Computed values

When the initial uptake of bis(cyclopentadienyl)dimethylhafnium after the inhibitor bis(dimethylamino)dimethylsilane (100 Pa; a layer with a one-molecule gap in each cell wherever it stays) on bare Cu(111) surface relative to amorphous SiO2 with 4.1 OH nm⁻² (under 10 Pa of precursor) is calculated with transition-state theory on r2SCAN+rVV10 (no better than guessing on published processes) (remark: this method missed its lab check on sticking probabilities; first steps on ideal surfaces, not a film's selectivity; one patch of a glass that a learned potential made; the limits are for a further step that takes 1 s or no time; the slab has a lower form; this approach missed its lab check on selectivity; uptake on Cu(111) may be too high; uptake on SiO2 is rough), the lower bound on the base-10 logarithm of the uptake rate on Cu(111) relative to SiO2 at 150 °C is -1.2, the lower bound on the base-10 logarithm of the uptake rate on Cu(111) relative to SiO2 at 250 °C is -2.3, the lower bound on the base-10 logarithm of the uptake rate on Cu(111) relative to SiO2 at 350 °C is -2.0, the upper estimate of log10 of the uptake rate on Cu(111) relative to SiO2 at 150 °C is 3.6, the upper estimate of log10 of the uptake rate on Cu(111) relative to SiO2 at 250 °C is 2.8 and the upper estimate of log10 of the uptake rate on Cu(111) relative to SiO2 at 350 °C is 2.3.